DFT results

compound & symmetry & case & observed & method & remark & result \\
\hline
tetragonal V₃Fe₂(101) surface & P4/mmm & 11.2 Å thick film & - & DFT (PBEsol) & doubtful: two programs disagree under PBEsol & spin polarisation of the electronic states near the Fermi level 17.60 % \\
YScCSe & R3m & (11-20) surface, 3.6 Å film & - & DFT (PBEsol) & - & specific surface energy 1.18 J m-2 \\
La3AuAg3 & Imm2 & - & - & r2SCAN+SOC & doubtful: it includes the strain energy of another functional's geometry & formation energy per atom -0.43 eV per atom \\
cubic ZrIrNiAl(110) surface & F4̄3m & 4.4 Å thick film & - & PET-OMat-S (machine-learned potential) & - & specific surface energy 1.43 J m-2 \\
monoclinic Cd₃Zn₃S₂Se₄ & Cm & Cl_{S} center (site 2 of 2), on 1 of 6 sublattice sites & - & DFT (r2SCAN) & - & unit-cell parameter a 15.35 Å; unit-cell edge length b 4.116 Å; lattice constant c 9.870 Å; ⟨d⟩ from the doped site to its 4 NNs 2.714 Å; lattice volume change on a per-atom basis 1.912 % \\
tetragonal Pd₄Ag₃Te & I4/mmm & neutral Ag_{Pd} center, calculated in a cell of 32 atoms & - & HSE12 & - & density of electronic states g(E) within roughly 0.4 eV on either side of the Fermi level 0.303 states/eV per atom \\
trigonal Sr₆RhPt & P3̄1c & - & - & rev-vdW-DF2 & - & density of electronic states g(E) within roughly 0.4 eV on either side of the Fermi level 0.629 states/eV per atom \\
rhombohedral Ag₄Cu₃ & R3m & - & - & DFT (r2SCAN) & - & density of electronic states g(E) within roughly 0.4 eV on either side of the Fermi level 0.258 states/eV per atom \\
FeRhSe2 & P-4m2 & sheet, 3 layers & - & r2SCAN+D3(BJ) & - & density of electronic states g(E) within roughly 0.2 eV on either side of the Fermi level 0.412 states/eV per atom \\
tetragonal germanium monotelluride(110) surface & P4/m & 13.8 Å thick film & bulk GeTe (R3m): optical gap 0.5 eV & vdW-DF3-opt2 & - & calculated band gap E_g 0.00 eV \\
AgGa2Se4 & I-4 & Ge substituting for Ga (site 1 of 2), 1 in 10 & - & DFT-LDA & - & density of electronic states g(E) within roughly 0.4 eV on either side of the Fermi level 0.585 states/eV per atom \\
LiAlCu6 & P4/mmm & - & - & vdW-DF3-opt1 & - & density of electronic states g(E) within roughly 0.4 eV on either side of the Fermi level 0.298 states/eV per atom \\